[r2SCAN] SrLi2GeO2S2 in C2, No. 5: NN Ge–O separation = 1.75 Å, NN Li–O separation = 1.84 Å, NN Ge–S separation = 2.23 Å, NN Sr–O separation = 2.56 Å
[r2SCAN+rVV10] La4CTe2S in P2/m, No. 10: NN La–C separation = 2.73 Å, NN La–S separation = 2.94 Å, NN La–Te separation = 3.18 Å
[r2SCAN] Sc4ZnS2 in Cmcm: NN Sc–S separation = 2.53 Å, NN Sc–Zn separation = 2.77 Å
[r2SCAN] GaPd8As2 in Immm, No. 71: NN Pd–As separation = 2.53 Å, NN Pd–Ga separation = 2.53 Å
[r2SCAN] IrMg2Y in Cmcm, No. 63: NN Mg–Ir separation = 2.74 Å, NN Y–Ir separation = 2.88 Å
[r2SCAN] K2Zn2O3 in P21/c: NN Zn–O separation = 1.93 Å, NN K–O separation = 2.59 Å
[r2SCAN+rVV10] Y2GeCl8 in C2/m: NN Ge–Cl separation = 2.64 Å, NN Y–Cl separation = 2.64 Å
[r2SCAN] Ga2IrMg6 in P-62m, No. 189: NN Mg–Ir separation = 2.65 Å, NN Mg–Ga separation = 2.88 Å
[r2SCAN] SrAuF4 in I4/mcm: NN Au–F separation = 2.11 Å, NN Sr–F separation = 2.50 Å
[r2SCAN] Au3Sc2La in P4/mmm, No. 123: NN Sc–Au separation = 2.86 Å, NN La–Au separation = 3.31 Å
[r2SCAN] HgPt2Mg3 in P4/mmm, No. 123: NN Mg–Pt separation = 2.70 Å, shortest Hg–Hg distance = 3.06 Å
[r2SCAN] GaNiY2 in P2_1/m, No. 11: NN Ni–Ga separation = 2.63 Å, NN Y–Ni separation = 2.78 Å